Calculated properties

Task: estimate the r²SCAN+rVV10 result for monoclinic ScBr2Cl (C2/m, #12).
Answer: average Bader charge of Sc 1.95 e, average Bader charge of Br -0.63 e and average Bader charge of Cl -0.68 e